{"compound": "wurtzite GaN", "space_group": "P63mc", "system": "As on N's site next to Li on Ga's site, charge +1, spin 1/2, about C1 symmetry, nucleus: Ga with 4 N at 1.91 to 2.26 Å and 1 Li at 2.51 Å, 4.02 Å from the atom with the most spin", "method": "PBEsol on HSE06 geometries", "remark": "a lower, rearranged state exists; the isotropic part lacks core polarization", "Fermi contact term for ⁶⁹Ga [MHz]": 22.3, "b(⁶⁹Ga) (axial hf term, A∥ = a + 2b) [MHz]": 2.58}